Benchmark for Th2Ni17-type Yb2Fe17

### Density
| source | value | notes |
|---|---|---|
| expt. | 8.508 g/cm³ | Th2Ni17 type, X-ray density |
| r2SCAN meta-GGA | 8.26 g/cm³ | calculated |